Computed values

Compound	Method	Electronic permittivity	measured
zinc-blende BN	r2SCANh	4.39	electronic permittivity = 4.5 (cubic, 300 K)
yttrium iron garnet (Y3Fe5O12)	HSEsol	4.68	electronic permittivity = 4.84 (garnet)